According to PET-OMAD-S (machine-learned potential), ZnHgSiSe2S2 (C2) (superlattice period 1 + 1) has a bulk modulus of 40 GPa. According to MACE-MPA-0 (machine-learned potential), Bi4Sn4AuPd (C2) (superlattice period 1 + 1) has a bulk modulus of 26 GPa. According to MACE-MPA-0 (machine-learned potential), NaLiTaNbO6 (R3) (1 + 1 superlattice) has a bulk modulus of 98 GPa. According to PET-OMAD-S (machine-learned potential), Al2AsP (Pmmm) (superlattice period 3 + 3) has a bulk modulus of 94 GPa. According to SevenNet-0 (machine-learned potential), PdIrCo4Pt2 (P2/m) (1 + 1 superlattice) has a bulk modulus of 207 GPa. According to SevenNet-l3i5 (machine-learned potential), PtInNb6 (P-4m2) (superlattice period 2 + 2) has a bulk modulus of 175 GPa. According to PET-OMat-S (machine-learned potential), CrNbTa2P4 (Pmm2) (superlattice period 1 + 1) has a bulk modulus of 185 GPa. At the SevenNet-l3i5 (machine-learned potential) level, ZnMgPI (Pc) (superlattice period 2 + 2) shows a bulk modulus of 28 GPa. At the PET-MAD-S 1.6 (machine-learned potential) level, InGaSb2 (P3m1) (1 + 1 superlattice) shows a bulk modulus of 44 GPa. According to PET-OMat-S (machine-learned potential), PtMnTe2 (Pmma) has a bulk modulus of 70 GPa. At the PET-OMat-S (machine-learned potential) level, NiCoFeMn (Pmmm) (superlattice period 2 + 2) shows a bulk modulus of 152 GPa. According to PBE, GaLi4BSb2 (R-3m) (superlattice period 1 + 1) has a bulk modulus of 36 GPa. At the PET-OMat-S (machine-learned potential) level, Co2Sb2PS (Pm) shows a bulk modulus of 119 GPa. At the PET-MAD-S 1.6 (machine-learned potential) level, Sn6SiGe (P-4m2) (superlattice period 1 + 1) shows a bulk modulus of 46 GPa. At the PET-OMat-S (machine-learned potential) level, PdNiBaAs2 (P2/m) (superlattice period 2 + 2) shows a bulk modulus of 50 GPa. At the SevenNet-0 (machine-learned potential) level, SnHfCO (R3m) shows a bulk modulus of 65 GPa.